First-principles data

Calculations on the yttrium scandium fluoride YScF6 (space group Fm-3m, cubic) with DFT (r2SCAN) yield a heat of formation of -4.3 eV/atom. Calculations on WRuN (space group P2/m) with r2SCAN+SOC yield a heat of formation of 0.0 eV/atom.